Calculated properties

alpha′-Ca(BH₄)₂ (I-42d) was studied in DFT-r2SCAN, where its principal EFG component Vzz at the Ca site equals -0.04 ×10²¹ V/m², its ηQ(Ca) equals 0.00, its Ca quadrupolar coupling magnitude equals 0.039 MHz, its highest-frequency Ca NQR line equals 0.008 MHz, its principal EFG component Vzz at the B site equals 0.119 ×10²¹ V/m² and its ηQ(B) equals 0.93.